formula & case & method & remark & result \\
\hline
hydroxylated α-Al2O3(0001) slab bearing 15.3 bridging OH per square nanometer of surface & band of the O-H stretch of hydrogen-bonded OH bonded to two Al (the lower in wavenumber of 2 such; one mode per cell) at the reacting site after the step O-H* + O-MoF5* → (O)2MoF4* + HF (earlier: MoF6 binds at O-H and loses F as HF), supercell cross-section 1.4 nm² & rev-vdW-DF2 & not checked against measurements; the product may have lower forms & IR band intensity per simulation cell (electric field along the surface normal) 47 km/mol \\
Si(110) slab with H atoms on the remaining surface sites & band of the rock of SiH3 bonded to Si (2 modes per cell) at the reacting site after the step Si2H6(g) → Si2H5* + H* (at two bonded surface atoms (bare Ge and bare Ge)), supercell cross-section 1.3 nm² & PBEsol & not checked against measurements; the product may have lower forms; rough, from few k-points & in-plane IR intensity per cell (x + y) 48 km/mol \\
OH-covered monoclinic HfO2(-111) (2.3 terminal OH nm⁻², 2.3 bridging OH nm⁻²) & band of the bend of OH bonded to two Hf (the lower in wavenumber of 2 such; one mode per cell) at the reacting site before the step Mo(CO)6 → Mo(CO)5* + CO, supercell cross-section 1.3 nm² & r²SCAN+rVV10 & not checked against measurements & IR band intensity per simulation cell (electric field along the surface normal) 37 km/mol \\
SiO2(101) (α-cristobalite, 4.9 single silanols/nm²) & band of the bend of OH bonded to Si (the lower in wavenumber of 2 such; one mode per cell) at the reacting site before the step O-Hf(C5H5)(NMe2)2* → O-HfH(C5H5)(NMe2)* + MeN=CH2 (earlier: HfCp(NMe2)3 binds at O-H and loses NMe2 as HNMe2), supercell cross-section 1.6 nm² & PBEsol & not checked against measurements & IR band intensity per simulation cell (electric field along the surface normal) 44 km/mol \\
β-Si3N4(0001) with NH2 and NH coverages of 6.0 and 6.0 nm⁻² & band of the rock of NH2 bonded to Si (one mode per cell) at the reacting site after the step N-H* + SiMe2(NMe2)2 → N-SiMe2(NMe2)* + HNMe2, supercell cross-section 1.5 nm² & PBEsol & not checked against measurements; the product may have lower forms; rough, from few k-points & in-plane IR intensity per cell (x + y) 100 km/mol \\
Ge(110) slab with H atoms on the remaining surface sites & band of the scissor of AsH2 bonded to Ge (one mode per cell) at the reacting site after the step AsH3(g) → AsH2* + H* (at two bonded surface atoms (bare Ge and bare Ge)), supercell cross-section 1.4 nm² & PBEsol & not checked against measurements; the product may have lower forms & IR band intensity per simulation cell (electric field along the surface normal) 0.1 km/mol \\
AlN(10-10) with all Al on-top sites singly occupied by NH2 and all N on-top sites by H & band of the N-H stretch of hydrogen-bonded NH bonded to three Al (one mode per cell) at the reacting site after the step N-H* + SiMe3(NMe2) → N-SiMe3* + HNMe2, supercell cross-section 0.9 nm² & r²SCAN+rVV10 & not checked against measurements; the product may have lower forms & IR band intensity per simulation cell (electric field along the surface normal) 24 km/mol \\
hydroxylated bixbyite In2O3(111), with 3.4 bridging OH per nm² & band of the umbrella of CH3 bonded to Si (3 modes per cell) at the reacting site after the step O-H* + SiMe3(NMe2) → O-SiMe3* + HNMe2, 1.8 nm² cell & rev-vdW-DF2 & not checked against measurements; the product may have lower forms & IR band intensity per simulation cell (electric field along the surface normal) 15 km/mol \\
GaN(10-10) with all Ga on-top sites singly occupied by OH and all N on-top sites by H & band of the bend of NH bonded to three Ga (the lower in wavenumber of 2 such; 2 modes per cell), supercell cross-section 1.0 nm² & PBEsol & not checked against measurements & IR band intensity per simulation cell (electric field along the surface normal) 1.8 km/mol \\
clean Si0.5Ge0.5(001)-2×1 & band of the antisymmetric deformation of GeH3 bonded to Si (2 modes per cell) at the reacting site after the step GeH4(g) → GeH3* + H* (at the two atoms of one dimer (bare Si and bare Si)), supercell cross-section 2.5 nm² & PBEsol & not checked against measurements; the product may have lower forms & IR band intensity per simulation cell (electric field along the surface normal) 0.9 km/mol \\